ordered PdSn0.5Ge0.5 [Pmn2_1] by DFT-LDA -> lattice constant a 3.561 Å, lattice constant b 6.108 Å, lattice constant c 6.253 Å, density 9.867 g/cm³, mean distance to the nearest neighbour 2.546 Å, shortest distance between two atoms 2.481 Å
MgZn5O6 [Cm] by SevenNet-0 (machine-learned potential) -> volume 12.4 Å³/atom
In2AlP2As [P3m1], Ge replacing As, substituted fraction x = 1/4 by DFT (PBE) (remark: doubtful: the moment doesn't fit the electron count, so bands are partly filled on this k-mesh) -> net spin moment of the cell 0.556 μB, largest spin moment on one atom 0.098 μB
delta1-MoN by PW91 -> density of states within about 0.2 eV of the Fermi level 0.561 states/eV per atom, mean Fermi velocity 6.127 10⁵ m/s
ordered Hf0.5Zr0.5Cl4 [P2] by SevenNet-l3i5+D3(BJ) (machine-learned potential) -> volume 27.5 Å³/atom
W2S5O [I4/mmm] by r2SCAN meta-GGA -> formation energy -0.37 eV/atom
(0001) beta-Si3N4 surface, 4.4 Å thick layer by DFT-LDA -> ionization potential 6.10 eV
(010) ordered In0.6Al0.4P0.4As0.6 surface [Cm], 6.2 Å thick layer by DFT (PBEsol) -> electron affinity 4.81 eV
LiCo2 [P6_3/mmc] by DFT (PBEsol) -> bulk modulus 117 GPa
(010) BaN2 surface [C2/c], 4.4 Å thick layer by optB88-vdW -> calculated band gap 0.00 eV
(010) FeCoAs2 surface [Pmn2_1], 5.2 Å thick layer by DFT (PBEsol) (remark: doubtful) -> surface energy 1.89 J/m2
ordered AlIn0.5Ga0.5O3 [R3] by DFT (PBE) -> volume 10.0 Å³/atom
ordered Mg0.6Zn0.4O [C2/m], Li replacing Zn, substituted fraction x = 1/6 by PET-OMAD-S (machine-learned potential) -> substitution energy -1.10 eV
MoGe2 [Pnma], neutral Ge vacancy (10-fold site), in the molybdenum-rich limit, using a cell of 24 atoms by DFT (PBE) -> formation energy 3.03 eV
YSb, (001) film, about 12 Å thick by DFT (PBEsol) -> density of states within about 0.2 eV of the Fermi level 0.150 states/eV per atom
MoPI [P6_3mc], isolated sheet, 1L nanosheet by DFT-LDA (remark: doubtful: the average over energy may be far from the value at the Fermi level itself, and can even change the other way) -> density of states within about 0.2 eV of the Fermi level 1.131 states/eV per atom